Calculations on Pd substituting for V in zircon-type LuVO4 (I41/amd) (1 in 6) with optB88-vdW (remark: doubtful: it includes the strain energy of another functional's geometry) yield a substitution energy of 10.98 eV.
Calculations on a Mn<sub>Si</sub> center in Fe<sub>5</sub>B<sub>2</sub>Si (I4/mcm, No. 140) (1 in 4) with HSE06 yield a substitution energy of 2.45 eV.
With r²SCAN, we obtain for a Rb<sub>Fr</sub> center in FrScSe<sub>2</sub> (P6<sub>3</sub>/mmc, No. 194) (1 in 8) a substitution energy of -0.16 eV.
Calculations on a Sb<sub>Mo</sub> center in TaMoS<sub>3</sub>Te (P2/m, No. 10) (1 in 4) with rMS-RPBEl (remark: doubtful: it includes the strain energy of another functional's geometry) yield a substitution energy of 3.66 eV.
With rMS-RPBEl, we obtain for an Y<sub>Ba</sub> center in BaTeSe<sub>2</sub> (P4mm, No. 99) (1 in 8) (remark: doubtful: it includes the strain energy of another functional's geometry) a substitution energy of 0.96 eV.
With optB88-vdW, we obtain for a Pb<sub>Al</sub> center in A15 Nb<sub>3</sub>Al (1 in 8) (remark: doubtful: it includes the strain energy of another functional's geometry) a substitution energy of 1.21 eV.
With PET-OMAD-S (machine-learned potential), we obtain for vanadium incorporated on the Ti sublattice (8-fold site) in D88 Ti<sub>5</sub>Si<sub>3</sub> (1 in 30) a substitution energy of 0.10 eV.
With PBEsol, we obtain for Cd substituting for Al (site 2 of 3) in La2PtCu3Al4 (P-4m2) (1 in 16) a substitution energy of 0.69 eV.